Computed values

formula; space group; theory; bulk modulus B [GPa]
cubic VRhGe; F-43m; PET-OMat-S (machine-learned potential); 167
SrIrCuZn; R3m; GGA-PBEsol; 72
tetragonal MgPd5Al4; P4/mmm; PET-OMat-S (machine-learned potential); 128
monoclinic SrCa3SiGeO8; C2; GGA-PBEsol; 97
tetragonal ScRuPtSn; I-4m2; PET-MAD-S 1.6 (machine-learned potential); 161
cubic Ni4InSn7; P-43m; HSE; 92
orthorhombic SnGeSi2O8; Immm; GGA-PBEsol; 248
trigonal SrGaPO; P3m1; MACE-MPA-0 (machine-learned potential); 56
rhombohedral CdSn2As2; R-3m; SevenNet-0 (machine-learned potential); 41
orthorhombic Pt2AuZn; Pmm2; SevenNet-0 (machine-learned potential); 170
Ru4Zn2SnGe; P4/mmm; GGA-PBEsol; 218
Ga2Al2As2PSb; P2; LDA; 72